First-principles data

[B3LYP-D4/C-PCM] TS1 structure for attack of H3PO4 on Y(OH)2(H2O)-OY(OH)2(H2O) (a molecular model of Y2O3) leading to Y–O cleavage in water, 3 further explicit waters, etchant at 1 mol/L, a path on which the metal first binds the new group; at this point: Y-O forms: distance between the central Y and the leaving O = 2.236 Å, imag. freq. (abs. value) = 62 1/cm, forming Y–O bond distance = 3.192 Å, angle between the incoming and leaving groups at the reaction center = 81 °